Calculated properties

crystal & space group & system & functional & result \\
\hline
HfSn2GeO8 & Cmmm & - & DD-PBE0 & calculated VBM–CBM gap 4.04 eV \\
PdPt5 & C2/m & external pressure of 2.5 GPa & r2SCAN & a-axis length 12.09 Å; unit-cell parameter b 2.771 Å; c lattice constant 5.556 Å; ρ 19.82 g/cm3; avg. NN distance r_NN 2.761 Å; shortest Pt–X distance (X in the first shell) 2.756 Å \\
Pb2SnS3 & Pmmn & - & PBEsol & bulk modulus K 54 GPa \\
MoCl6 & P-31m & external pressure of 1 GPa & GW (G₀W₀@r2SCAN) & calculated VBM–CBM gap 2.28 eV \\